First-principles data

At the r2SCAN+rVV10 level, PtGeSeS2 (C2/m) (at 600 K) shows a κ_L along a in a single 100 nm grain of 0.65 W/mK, a phonon thermal conductivity in the b direction inside one 100 nm grain of 14 W/mK and a lattice thermal conductivity κ_L of an individual 100 nm crystallite along the c axis of 0.56 W/mK.